Computed values

compound & system & method & remark & core-level Ru 3d5/2 binding energy (from the Fermi level, calibrated to one measured line) [eV] & core-level Ru 3d5/2 binding-energy shift (relative to the substrate's own line) [eV] & initial-state part of the Ru 3d5/2 shift (relative to the substrate's own line) [eV] & final-state (screening) part of the Ru 3d5/2 shift (relative to the substrate's own line) [eV] \\
\hline
bare Ru(0001) & surface Ru atom (bonded to 9 Ru, and to Mo of the adsorbate; 0.1 Å below the adsorbate-free surface's top heavy atom) beside intact adsorbed MoO2Cl2, coverage 0.99 per nm² & r2SCAN ΔSCF on r2SCAN+rVV10 geometries & its lab check passed, but had no case like this; partly dissociated, with a bond stretched by over 18%; at best metastable, as a reacted form is lower & 279.71 & -0.28 & -0.29 & 0.01 \\